Task: estimate the DLPNO-CCSD(T)/CBS//B3LYP-D4 plus ωB97M-V/SMD solvation with no outer waters result for the aqueous complexation of [Hf(OH)2(H2O)6]²⁺ by C2H4O3 yielding [Hf(C2H2O3)(H2O)6]²⁺ + 2 H2O (ligand, in any protonation state: glycolate) (remark: not checked against measurements, and ωB97M-V/SMD's mean absolute error on binding constants is 9.3 log units).
Answer: decadic logarithm of Keq at 25 °C 7.7